{"compound": "aqueous cleavage of the Si-H bond of SiH-H on an edge of a ten-atom cage cut from silicon and capped with H, as on a (100) face (a cluster model of silicon) by F⁻", "system": "with 3 extra explicit water molecules and 1 M etchant, via an associative route", "method": "ωB97M-V/SMD//B3LYP-D4", "remark": "this method missed its lab check", "electronic energy of the reactant complex relative to the isolated reactants [kJ mol⁻¹]": -25.8, "electronic energy ΔE of the first TS (formation of the silicon-fluorine bond) with the isolated reactants as zero [kJ mol⁻¹]": -11.6, "electronic energy of the intermediate (IM, adduct) relative to the separated-reactant asymptote [kJ mol⁻¹]": -19.1, "TS2 electronic energy referenced to the free reactants (Si-H bond-breaking and H-transfer step) [kJ mol⁻¹]": 56.3, "product complex (PC) electronic energy relative to infinitely separated reactants [kJ mol⁻¹]": -65.3}
{"compound": "acid hydrolysis of the Si–N bond in the SiCN cluster model Si(NH2)3-N(CH3)SiH3 by aqueous H3O⁺", "system": "with 3 extra explicit water molecules and 1 M etchant, via an associative route", "method": "ωB97M-V/SMD//B3LYP-D4", "remark": "this method missed its lab check", "electronic energy of the reactant complex relative to the isolated reactants [kJ mol⁻¹]": -92.3, "electronic energy ΔE of the first TS (formation of the silicon-oxygen bond) with the isolated reactants as zero [kJ mol⁻¹]": -85.9, "first-intermediate (adduct) electronic energy relative to the free reactants [kJ mol⁻¹]": -100.1, "relative electronic energy of TS2 (H transfer, separated reactants as zero) [kJ mol⁻¹]": -78.8, "ΔE_el(separated reactants → adduct IM2) [kJ mol⁻¹]": -80.7, "ΔE‡ of TS3 for 2 H transfers, measured from the separated reactants [kJ mol⁻¹]": -68.6}
{"compound": "aqueous Si-H bond oxidation with AcOOH as the oxidant in the Si(GeH3)3-H cluster used to model SiGe", "system": "etchant conc. 1 M, single-step oxidation, 3 added explicit H₂O", "method": "ωB97M-V/SMD//B3LYP-D4", "remark": "this method missed its lab check", "electronic energy of the reactant complex relative to the isolated reactants [kJ mol⁻¹]": -33.4, "product complex (PC) electronic energy relative to infinitely separated reactants [kJ mol⁻¹]": -450.4}
{"compound": "the aqueous cleavage of the Si-O bond of Si(OH)3-OH by HF with H3O⁺", "system": "3 further explicit waters, etchant at 1 mol/L, its parts already together, associative path", "method": "ωB97M-V/SMD//B3LYP-D4", "remark": "this method missed its lab check", "electronic energy of the reactant complex relative to the isolated reactants [kJ mol⁻¹]": -42.9, "TS1 electronic energy relative to infinitely separated reactants (Si-F bond forming, 3 H transfers) [kJ mol⁻¹]": -9.4, "electronic energy of the intermediate (IM, adduct) relative to the separated-reactant asymptote [kJ mol⁻¹]": -64.3, "electronic energy change from the isolated reactants to transition state 2 (Si-O bond dissociation) [kJ mol⁻¹]": -52.2, "product complex (PC) electronic energy relative to infinitely separated reactants [kJ mol⁻¹]": -75.9}
{"compound": "HF2⁻-induced rupture of the Si–Si bond in the model SiGe cluster SiH2(OH)-Si(SiH3)(GeH3)2 in water", "system": "with 3 extra explicit water molecules and 1 M etchant, via an associative route", "method": "ωB97M-V/SMD//B3LYP-D4", "remark": "this method missed its lab check", "electronic energy of the reactant complex relative to the isolated reactants [kJ mol⁻¹]": -41.1, "TS1 electronic energy relative to infinitely separated reactants (Si-F bond forming, 2 H transfers) [kJ mol⁻¹]": -9.7, "first-intermediate (adduct) electronic energy relative to the free reactants [kJ mol⁻¹]": -42.5, "E_el(TS2, Si–Si breaking) − E_el(separated reactants) [kJ mol⁻¹]": -30.9, "E_el(INT2, bond cleaved, new group on the center) − E_el(separated reactants) [kJ mol⁻¹]": -46.7, "electronic energy of the third transition state (hydrogen transfer) with respect to the separated reactants [kJ mol⁻¹]": -16.5}
{"compound": "aqueous cleavage of the Si-C bond of Si(OH)3-CH2OH (a cluster model of a low-k film, as made or after a plasma) by water", "system": "associative route in pure H₂O, 3 explicit waters in addition to the reactants", "method": "ωB97M-V/SMD//B3LYP-D4", "remark": "this method missed its lab check", "electronic energy of the reactant complex relative to the isolated reactants [kJ mol⁻¹]": -44.9, "TS1 electronic energy relative to infinitely separated reactants (Si-O bond forming, 2 H transfers) [kJ mol⁻¹]": 23.5, "electronic energy of the intermediate (IM, adduct) relative to the separated-reactant asymptote [kJ mol⁻¹]": 17.5, "electronic energy of TS2 (Si-C bond cleavage and H transfer) relative to the separated reactants [kJ mol⁻¹]": 112.0, "product complex (PC) electronic energy relative to infinitely separated reactants [kJ mol⁻¹]": -153.2}
{"compound": "Si–N bond cleavage by HF together with H3O⁺ in the silicon nitride cluster model Si(NH2)2F-NH2 in aqueous solution", "system": "associative mechanism, 3 additional explicit waters, preformed etchant complex at 1 mol/L", "method": "ωB97M-V/SMD//B3LYP-D4", "remark": "this method missed its lab check", "electronic energy of the reactant complex relative to the isolated reactants [kJ mol⁻¹]": -87.9, "TS1 electronic energy relative to infinitely separated reactants (Si-F bond forming, 3 H transfers) [kJ mol⁻¹]": -72.3, "first-intermediate (adduct) electronic energy relative to the free reactants [kJ mol⁻¹]": -197.1, "ΔE_el(separated reactants → adduct IM2) [kJ mol⁻¹]": -196.8, "second-transition-state electronic energy ΔE measured from the isolated reactants (Si–O bond making) [kJ mol⁻¹]": -170.0, "relative electronic energy of intermediate 3 (adduct, separated reactants as zero) [kJ mol⁻¹]": -203.0}
{"compound": "the aqueous cleavage of the Si-O bond of Si(OH)3-OB(OH)3⁻ (a cluster model of borosilicate glass) by HF with H3O⁺", "system": "3 further explicit waters, etchant at 1 mol/L, its parts already together, associative path", "method": "ωB97M-V/SMD//B3LYP-D4", "remark": "this method missed its lab check", "electronic energy of the reactant complex relative to the isolated reactants [kJ mol⁻¹]": -113.6, "electronic energy ΔE of the first TS (formation of the silicon-fluorine bond) with the isolated reactants as zero [kJ mol⁻¹]": -70.1, "first-intermediate (adduct) electronic energy relative to the free reactants [kJ mol⁻¹]": -82.4, "relative electronic energy of TS2 (H transfer, separated reactants as zero) [kJ mol⁻¹]": -83.2, "ΔE_el(separated reactants → adduct IM2) [kJ mol⁻¹]": -99.9, "electronic energy of the third transition state (hydrogen transfer) with respect to the separated reactants [kJ mol⁻¹]": -81.7}
{"compound": "Si–C acid hydrolysis by H3O⁺(aq) in SiC or SiCO modeled as a Si(OH)F2-CH2SiH3 cluster", "system": "with 3 extra explicit water molecules and 1 M etchant, via an associative route", "method": "ωB97M-V/SMD//B3LYP-D4", "remark": "this method missed its lab check; probably too high, as the hydronium must stay beside the bond", "electronic energy of the reactant complex relative to the isolated reactants [kJ mol⁻¹]": -32.4, "electronic energy ΔE of the first TS (formation of the silicon-oxygen bond) with the isolated reactants as zero [kJ mol⁻¹]": -12.3, "ΔE‡_elec (separated reactants → TS2, Si–C bond rupture, 3 × H transfer) [kJ mol⁻¹]": 120.3, "product complex (PC) electronic energy relative to infinitely separated reactants [kJ mol⁻¹]": -96.6}
{"compound": "aqueous cleavage of the Si-O bond of Si(OH)3-OAl(OH)3⁻ (a cluster model of a silicate of Al) by H3PO4", "system": "with 3 extra explicit water molecules and 1 M etchant, via an associative route", "method": "ωB97M-V/SMD//B3LYP-D4", "remark": "this method missed its lab check; includes the metal's uptake of water; the metal may hold too few waters; forms with a further bridge, which can be much lower, were left out", "electronic energy of the reactant complex relative to the isolated reactants [kJ mol⁻¹]": -106.6, "electronic energy ΔE of the first TS (formation of the silicon-oxygen bond) with the isolated reactants as zero [kJ mol⁻¹]": -28.5, "first-intermediate (adduct) electronic energy relative to the free reactants [kJ mol⁻¹]": -44.3, "relative electronic energy of TS2 (H transfer, separated reactants as zero) [kJ mol⁻¹]": -27.0, "ΔE_el(separated reactants → adduct IM2) [kJ mol⁻¹]": -45.2, "third-step (Si–O bond scission) transition-state electronic energy relative to the reactants at infinite separation [kJ mol⁻¹]": -38.1}
{"compound": "silicon–chlorine bond hydrolysis in SiCl(OH)2-Cl by liquid water", "system": "associative route in pure H₂O, 3 explicit waters in addition to the reactants", "method": "ωB97M-V/SMD//B3LYP-D4", "remark": "this method missed its lab check", "electronic energy of the reactant complex relative to the isolated reactants [kJ mol⁻¹]": -43.4, "electronic energy ΔE of the first TS (formation of the silicon-oxygen bond) with the isolated reactants as zero [kJ mol⁻¹]": -21.1, "electronic energy of the intermediate (IM, adduct) relative to the separated-reactant asymptote [kJ mol⁻¹]": -35.6, "product complex (PC) electronic energy relative to infinitely separated reactants [kJ mol⁻¹]": -75.6}
{"compound": "reaction of the OH⁻ anion with Ga(OH)2(H2O)–PH2 (model compound for GaP) that cleaves the Ga–P linkage in water", "system": "1 further explicit water, etchant at 1 mol/L, hydrolysis", "method": "ωB97M-V/SMD//B3LYP-D4", "remark": "this method missed its lab check; includes the metal's uptake of water; the metal may hold too few waters; with so few waters the separated reactants lie too high, so the etchant seems too reactive", "electronic energy of the reactant complex relative to the isolated reactants [kJ mol⁻¹]": -127.9, "electronic energy of the first transition state relative to the separated reactants (Ga-O forms and Ga-P breaks) [kJ/mol]": -30.8, "electronic energy of the intermediate relative to the separated reactants (with the bond broken and no new group other than water on the metal) [kJ/mol]": -44.0, "relative electronic energy of TS2 (H transfer, separated reactants as zero) [kJ mol⁻¹]": -40.9, "product complex (PC) electronic energy relative to infinitely separated reactants [kJ mol⁻¹]": -122.3}
{"compound": "cleavage by aqueous H3PO4 of the Ta–N bond in a TaO(OH)2-NHTaO(OH)2 cluster modeling the oxidized surface of tantalum nitride", "system": "3 additional explicit H₂O, etchant at 1 mol L⁻¹, path starting with binding of the new group at the metal center", "method": "ωB97M-V/SMD//B3LYP-D4", "remark": "this method missed its lab check; includes the metal's uptake of water; the metal may hold too few waters; forms with a further bridge, which can be much lower, were left out", "electronic energy of the reactant complex relative to the isolated reactants [kJ mol⁻¹]": -191.9, "electronic energy ΔE of the first TS (formation of the tantalum-oxygen bond) with the isolated reactants as zero [kJ mol⁻¹]": -170.2, "electronic energy of the pre-cleavage intermediate bearing a new non-water ligand on the metal, referenced to the free reactants [kJ mol⁻¹]": -211.6, "electronic energy change from the isolated reactants to transition state 2 (Ta-N bond dissociation) [kJ mol⁻¹]": -166.2, "product complex (PC) electronic energy relative to infinitely separated reactants [kJ mol⁻¹]": -246.2}
{"compound": "aqueous reaction Si(OH)3-OH + HF (Si-O bond cleavage)", "system": "with 2 extra explicit water molecules and 1 M etchant, via an associative route", "method": "ωB97M-V/SMD//B3LYP-D4", "remark": "this method missed its lab check", "electronic energy of the reactant complex relative to the isolated reactants [kJ mol⁻¹]": -35.4, "TS1 electronic energy relative to infinitely separated reactants (Si-F bond forming, 2 H transfers) [kJ mol⁻¹]": 1.6, "first-intermediate (adduct) electronic energy relative to the free reactants [kJ mol⁻¹]": -15.8, "electronic energy of TS2 (2 H transfers) relative to the separated reactants [kJ mol⁻¹]": -13.2, "ΔE_el(separated reactants → adduct IM2) [kJ mol⁻¹]": -46.7, "third-step (Si–O bond scission) transition-state electronic energy relative to the reactants at infinite separation [kJ mol⁻¹]": -39.1}
{"compound": "Si–N bond cleavage in the silicon nitride cluster model Si(NHSiH3)2(OH)-NHSiH3 by HF with acetic acid in aqueous solution", "system": "associative mechanism, 3 additional explicit waters, preformed etchant complex at 1 mol/L", "method": "ωB97M-V/SMD//B3LYP-D4", "remark": "this method missed its lab check", "electronic energy of the reactant complex relative to the isolated reactants [kJ mol⁻¹]": -45.5, "electronic energy ΔE of the first TS (formation of the silicon-fluorine bond) with the isolated reactants as zero [kJ mol⁻¹]": -39.5, "electronic energy of the intermediate (IM, adduct) relative to the separated-reactant asymptote [kJ mol⁻¹]": -87.3, "electronic energy change from the isolated reactants to transition state 2 (Si-N bond dissociation) [kJ mol⁻¹]": -81.2, "product complex (PC) electronic energy relative to infinitely separated reactants [kJ mol⁻¹]": -98.2}
{"compound": "Ge wet-etch step modeled by Ge-Ge cleavage of the Ge(GeH3)(OH)2-GeH3 cluster with HF in water", "system": "with 3 extra explicit water molecules and 1 M etchant, via an associative route", "method": "ωB97M-V/SMD//B3LYP-D4", "remark": "this method missed its lab check", "electronic energy of the reactant complex relative to the isolated reactants [kJ mol⁻¹]": -42.5, "TS1 electronic energy relative to infinitely separated reactants (Ge-F bond forming, 2 H transfers) [kJ mol⁻¹]": 5.6, "first-intermediate (adduct) electronic energy relative to the free reactants [kJ mol⁻¹]": -1.4, "E_el(TS2, Ge–Ge breaking) − E_el(separated reactants) [kJ mol⁻¹]": 69.5, "E_el(INT2, bond cleaved, new group on the center) − E_el(separated reactants) [kJ mol⁻¹]": 69.5, "ΔE‡ of TS3 for 2 H transfers, measured from the separated reactants [kJ mol⁻¹]": 91.7}